First-principles data

- an extra Ag atom in borosilicate glass with four B to 15 Si, mean over cells' lowest sites: HSE06 on r²SCAN geometries (remark: not checked against measurements; the glass is a bond-switching model) (+1/0) level relative to the valence band maximum 4.71 eV, (0/-1) level relative to the valence band maximum 6.22 eV
- hafnium(IV) oxide (HfO2) in Pca21, Mg replacing Hf, net spin 0 μB at charge 0 and 1 μB at charge -1: DD-r²SCAN (remark: one charge is never the lowest (negative U)) (0/-1) level relative to the valence band maximum 1.84 eV, (0/-1) level's depth below the conduction band minimum 5.03 eV